Computed values

[r2SCAN+rVV10] Bi4Ti3La in Fmmm: volume = 24.3 Å³/atom
[r2SCAN+U] BaCdO2 in P3121: bulk modulus = 75 GPa
[r2SCANh] Sr4Bi2Te in I-42d: calculated band gap = 1.85 eV
[r2SCAN meta-GGA] CdYAsSe in P3m1: electronic permittivity by r2SCAN = 9.11
[r2SCAN meta-GGA] ScCuBaS3 in Cmcm: density = 4.43 g/cm³, energy above competing phases = -75 meV/atom, cohesive energy = 5.03 eV/atom
[r2SCAN meta-GGA] LaCrB4 in Pbam, (110) surface: surface energy = 2.15 J/m2
[r2SCAN meta-GGA] RhNi2Fe in P4/mmm: net moment = 1.38 μB/atom
[r2SCAN+rVV10] Sr2Bi2O7 in Imma: density = 7.10 g/cm³, cohesive energy = 4.57 eV/atom
[r2SCAN meta-GGA] AlCo4Fe6Mn in Pmm2: energy of formation = -0.20 eV/atom
[r2SCAN meta-GGA] LuLiO2 in I41/amd: density = 7.50 g/cm³, energy above competing phases = 7 meV/atom, cohesive energy = 6.07 eV/atom
[r2SCAN meta-GGA] WZr15O9N16 in R3: mean linear thermal expansion at 300 K in the full quasi-harmonic approximation by r2SCAN = 6.8 10⁻⁶/K, share of the positive part of the expansion at 300 K that modes with a negative Grüneisen parameter cancel, by r2SCAN = 0.00 %
[r2SCAN meta-GGA] Zn3AsTe2 in Cc: energy of formation = -0.35 eV/atom